Task: estimate the HSEsol result for CaBePH (P3m1).
Answer: lowest ω_opt(Γ) (< 0 if imaginary) 229.8 cm-1